DFT results

PBEsol on rescaled r2SCAN geometries gives the interstitial-substitutional N-P pair (P on the Mo site) in Mo (Im-3m) (108-site supercell, pair distance 2.84 Å, no shared host neighbors, N coordinated to 5 Mo) (remark: not checked against measurements; the interaction reaches far, so further shells and periodic images may matter; may not be converged with the k-mesh) a binding energy (positive if they attract) of -0.024 eV.
PBEsol on rescaled r2SCAN geometries gives the Mo-Ti pair (Mo on Cu's site and Ti on Cu's site) in Cu (Fm-3m) (108-site supercell, 2.49 Å apart, on lattice sites 2.53 Å apart, sharing 4 host neighbours) (remark: the same calculation in r2SCAN missed its lab check on indium's pairs in Cu and Ag; the interaction reaches far, so further shells and periodic images may matter) a binding energy (positive if they attract) of 0.442 eV.